First-principles data

[HSEsol] Sr3SbBr3 (R-3c): calculated minimum direct band gap = 0.85 eV, calculated Eg (with SOC) = 0.83 eV, mass per unit volume = 4.43 g/cm^3, formation energy with respect to competing phases = 71 meV/atom
[PBE] FeHf(BO3)2 (R-3): calculated minimum direct band gap = 0.35 eV
[HSE06] ordered Cs0.5Li0.5Si (I-42d): calculated minimum direct band gap = 2.44 eV
[HSE06] Rb2PtCl4F2 (I4/mmm): calculated minimum direct band gap = 3.22 eV
[HSE06] V3BrCl5 (Cm): calculated minimum direct band gap = 3.98 eV
[HSE06] α-soda ash: calculated minimum direct band gap = 5.13 eV
[HSEsol] germanium(IV) sulfide-II: calculated minimum direct band gap = 3.88 eV, mass per unit volume = 3.24 g/cm^3, formation energy with respect to competing phases = 13 meV/atom; vs experimental value: GeS2 (phase not stated): density = 2.94 g/cm³ (287 K)
[HSEsol] Fr2TlScCl6 (P2_1/c): calculated minimum direct band gap = 4.72 eV, calculated Eg (with SOC) = 4.52 eV, mass per unit volume = 4.54 g/cm^3, formation energy with respect to competing phases = -3 meV/atom
[HSE06] Cs2Ba3I8 (C2): calculated minimum direct band gap = 4.63 eV
[HSE06] calcium magnesium tungstate (I4/m): calculated minimum direct band gap = 4.77 eV, mass per unit volume = 5.51 g/cm^3, formation energy with respect to competing phases = 32 meV/atom
[HSE06] SnBrF (P4/nmm): calculated minimum direct band gap = 2.92 eV
[HSE06] MgPuO2(OH)4·2H2O (I4): calculated minimum direct band gap = 3.53 eV, mass per unit volume = 4.39 g/cm^3